MgBa2TeO6 (space group Fm-3m) by r²SCAN -> E_f -2.52 eV/atom